Computed values

DFT (r2SCAN) predicts that Pt$_3$Nb$_5$ (P-4m2) has a density of 12.93 g/cm³, a mean distance to the nearest neighbour of 2.624 Å, a lattice constant a of 5.083 Å, a lattice constant c of 5.219 Å and a mean distance from the Nb site to its first shell of neighbours of 2.631 Å. DFT (r2SCAN) gives PdIr$_5$ (P4/mmm) a density of 20.64 g/cm³, a mean distance to the nearest neighbour of 2.691 Å, a lattice constant a of 2.723 Å, a lattice constant c of 11.59 Å and a mean distance from the Ir site to its 12 nearest neighbours of 2.719 Å.